DFT results

PBEsol + transition-state theory with r²SCAN vibrations predicts that the surface vacancy V_Mo on Mo/Si-terminated MoSi2(110) (C11b phase) (unreconstructed surface) (remark: the same calculation in r2SCAN missed its lab check on pure metals' adatoms; a lower path may exist; this ideal face wouldn't be stable in equilibrium) has a log10 of the defect's own diffusion coefficient in cm²/s at 300 °C (across [-110]) of -23.2.